DD-RSH-CAM+SOC run on rhombohedral Ba1 F6 Sn1 [R-3m], ε = +2% along [11-20], all other strain components zero finished: computed minimum direct band gap = 11.86 eV
PET-OMat-S (machine-learned potential) run on tetragonal Al3 Fe4 [I4/mmm], ε = +4.5% along [001], all other strain components zero (remark: without LO-TO splitting) finished: ω_max(Γ) = 327 cm⁻¹
DFT (r2SCAN) run on orthorhombic Fr2 Rb6 Se3 Te1 [Fmm2] finished: volumetric mass density = 3.798 g/cm³, average nearest-neighbor distance ⟨d_NN⟩ = 3.563 angstrom, length of lattice vector a = 11.78 angstrom, unit-cell parameter b = 11.80 angstrom, c-axis lattice parameter = 16.65 angstrom, average distance from Te to its 8 nearest neighbors = 3.706 angstrom
DFT (PBEsol) run on cotunnite-type PbBr2, at 2 GPa (remark: without LO-TO splitting) finished: ω_max(Γ) = 150 cm⁻¹